crystal, space group, case, method, remark, ionization energy [eV]
Pt₂Se₃Te, No. 12, "two-dimensional structure, 2-layer-thick film", HSE06, doubtful: this k-mesh is coarse for a metal, 5.02
double perovskite NbLuSr₂O₆, -, "(010) face, 11.6 Å slab", HISS, -, 7.06
Li₂TeS₃, No. 14, "(001) face, 7.7 Å slab", rMS-RPBEl, -, 5.52
InSiTe₃, -, two-dimensional structure, SCAN+rVV10, -, 5.49
LaZrSbO6, P312, "(11-20) surface, 5.4 Å film", r²SCAN, -, 6.77
Fe2P2O7, C2/m, "(010) surface, 4.0 Å film", PBEsol+SOC, -, 4.95
Sn₃K₂Te₅, No. 12, "(100) face, 13.6 Å slab", PBEsol, -, 3.74
PdNaO₆I, No. 149, "(112̄0) face, 7.7 Å slab", r²SCAN, -, 6.65
Pb6S2SeTe3, C2/m, "(010) surface, 13.2 Å film", HISS, -, 5.19
Zn₂MgSSe₂, No. 156, "(112̄0) face, 8.0 Å slab", HSE06, -, 6.58
BiCuBaSe₃, No. 11, "(010) face, 10.4 Å slab", HSE06, -, 4.70
Hf2Zr3S7Se3, -, "Ti substituting for Hf (next to 2 S and 4 Se) in a sheet, 1 in 4", HSE06, -, 6.49
rubidium hexafluororuthenate(V), -, "(112̄0) thin film, thickness ≈ 8 Å", r²SCAN, -, 8.52
InGaNAs, Pmc21, "(110) surface, 13.2 Å film", LDA, -, 5.24
Mn₂MgCl₆, No. 12, "two-dimensional structure, number of layers: 1", r²SCAN+rVV10, not the ground state, 6.89
titanium dichloride, No. 42, "two-dimensional structure, 2-layer-thick film", r²SCAN+D3(BJ), -, 4.35